RuPd3Ir2Si3 (Cm) was studied in optB88-vdW, where its mean density of states in a window of roughly ±0.4 eV centred on E_F equals 0.664 states/eV per atom.
Zr4HfAlN6 (C2/m) was studied in PBEsol, where its mean density of states in a window of roughly ±0.4 eV centred on E_F equals 0.279 states/eV per atom.
MnPd4 (P-1) was studied in PBEsol, where its mean density of states in a window of roughly ±0.4 eV centred on E_F equals 1.088 states/eV per atom and its maximum atom-resolved spin moment equals 3.810 μB.
Within PBEsol, Fe2Pt3Pd7 (C2/m) (+1.8% shear strain between [010] and [100]) is found to have a mean density of states in a window of roughly ±0.4 eV centred on E_F of 1.040 states/eV per atom, a spin polarization P close to the Fermi level of -22.66 %, a maximum atom-resolved spin moment of 3.305 μB, an E(ε) − E(0) of 1.367 meV/atom and a shear stress of 1.696 GPa.
Within optB86b-vdW, UTcC2 (Pnma) (+1.5% shear strain between [001] and [100]) is found to have a mean density of states in a window of roughly ±0.4 eV centred on E_F of 1.253 states/eV per atom.
Mn3Fe2Co3 (Pmm2) was studied in r2SCAN (remark: doubtful), where its mean density of states in a window of roughly ±0.4 eV centred on E_F equals 0.826 states/eV per atom, its spin polarization P close to the Fermi level equals 4.57 % and its maximum atom-resolved spin moment equals 2.845 μB.
Mn6InGa3Al2 (Cm) was studied in r2SCAN, where its mean density of states in a window of roughly ±0.4 eV centred on E_F equals 0.513 states/eV per atom, its spin polarization P close to the Fermi level equals -25.40 % and its maximum atom-resolved spin moment equals 3.028 μB.
ordered ZnP0.5Sb1.5 (Cmc2_1) was studied in r2SCAN, where its mean density of states in a window of roughly ±0.4 eV centred on E_F equals 0.163 states/eV per atom.
Within r2SCAN+D3(BJ), NbSe2 (Pa-3) is found to have a mean density of states in a window of roughly ±0.4 eV centred on E_F of 1.046 states/eV per atom, a shear modulus (VRH average) of 34.87 GPa, a Hill-averaged Young's modulus of 94.55 GPa, a ΔE relative to 2H of 434.2 meV/atom, a ν (Hill average) of 0.356 and an isotropic aggregate V_P of 4.901 km s⁻¹.
P (Pa-3) (under 6 GPa) was studied in HSE06+D3(BJ) (remark: doubtful), where its mean density of states in a window of roughly ±0.4 eV centred on E_F equals 0.228 states/eV per atom.
W5Mo7 (P2/m) ((001) biaxial strain, ε = -2%) was studied in MS2 (remark: doubtful), where its mean density of states in a window of roughly ±0.4 eV centred on E_F equals 0.529 states/eV per atom.
NiAu2 (Cmmm) (Cmmm configuration) was studied in SCAN (remark: doubtful), where its mean density of states in a window of roughly ±0.4 eV centred on E_F equals 1.039 states/eV per atom.
Within HSE06, TaTiSn2Se8 (C2/m) is found to have a mean density of states in a window of roughly ±0.4 eV centred on E_F of 0.244 states/eV per atom.
Pt5Cu2Al7 (Cmmm) was studied in SOGGA, where its mean density of states in a window of roughly ±0.4 eV centred on E_F equals 0.240 states/eV per atom.
Within rVV10, TiVPt2Se8 (P2/m) is found to have a mean density of states in a window of roughly ±0.4 eV centred on E_F of 0.519 states/eV per atom, a spin polarization P close to the Fermi level of 31.53 % and a maximum atom-resolved spin moment of 1.333 μB.
Within PBEsol, MgSn2HgSe4 (Imma) (Imma-ordered, unlike-pair fraction 46%) is found to have a mean density of states in a window of roughly ±0.4 eV centred on E_F of 0.220 states/eV per atom and an energy relative to the P2/m ordering of 0.213 meV/atom.
Within mBEEF, BaMg6Ag4 (P-6m2) is found to have a mean density of states in a window of roughly ±0.4 eV centred on E_F of 0.521 states/eV per atom.
HfTiPt9In (I4/mmm) was studied in r2SCAN, where its mean density of states in a window of roughly ±0.4 eV centred on E_F equals 0.393 states/eV per atom.
Co5CuTi6 (Cmmm) (keeping the Co5CuAl6 lattice) was studied in BLYP, where its mean density of states in a window of roughly ±0.4 eV centred on E_F equals 1.113 states/eV per atom.
Within PBEsol, Ag2HgGeSe2Te2 (Ama2) (remark: doubtful: it relaxed to a cell whose proportions differ from the given one's by over 8%) is found to have a mean density of states in a window of roughly ±0.4 eV centred on E_F of 0.412 states/eV per atom and an energy relative to the Fmm2 ordering of 66.53 meV/atom.
Within optPBE-vdW, Sn3CoNi12 (P4/mmm) is found to have a mean density of states in a window of roughly ±0.4 eV centred on E_F of 0.949 states/eV per atom, a spin polarization P close to the Fermi level of -34.75 % and a maximum atom-resolved spin moment of 1.831 μB.
Within WC, CrTe2 (C2/m) (120° spiral magnetic order) is found to have a mean density of states in a window of roughly ±0.4 eV centred on E_F of 0.578 states/eV per atom and a maximum atom-resolved spin moment of 2.604 μB.
Ta2WSnS8 (Cm) (under 4 GPa) was studied in rev-vdW-DF2, where its mean density of states in a window of roughly ±0.4 eV centred on E_F equals 0.383 states/eV per atom.
Within PBEsol, ZrNbPd12Sb2 (I4/mmm) is found to have a mean density of states in a window of roughly ±0.4 eV centred on E_F of 0.494 states/eV per atom.